DFT results

r2SCAN+rVV10 with the gap of G0W0 from r2SCAN, with independent particles predicts that InSb3O6 (#5) (gap: G0W0, wavelength: 193, period: 100, width: 30, height: 150) has a n (film, λ = 193 nm) of 2.36 and an imaginary part of the film's refractive index at 193 nm of 1.13.

DFT (r2SCAN) gives YZr4N6 (#63) an average volume per atom of 12.8 Å³ per atom.